Q: What does MACE-MPA-0 (machine-learned potential) give for ordered Ga0.4Al0.2In0.4Sb (R3m, No. 160)?
A: The bulk modulus is 46 GPa.

Task: estimate the HISS result for Ag5 Hf1 (P4/mmm, No. 123).
Answer: lowest optical phonon at the zone centre (negative if imaginary) 50.89 cm⁻¹

Q: What does PBEsol give for Au3 Li1 Y4 (P4/mmm, No. 123) (-2.4% biaxial strain in the (001) plane) (remark: without LO-TO splitting)?
A: The top optical phonon is 332 cm⁻¹.

Q: What does r2SCAN give for O1 Sr1 (Pm-3m, No. 221)?
A: The density is 5.759 g/cm³, the mean distance to the nearest neighbour is 2.687 Å, the lattice constant a is 3.103 Å and the shortest distance from Sr to another atom is 2.687 Å.
When O1 Sr1 (cubic, Fm-3m) is measured, the density is 5.1 g/cm³ (298 K).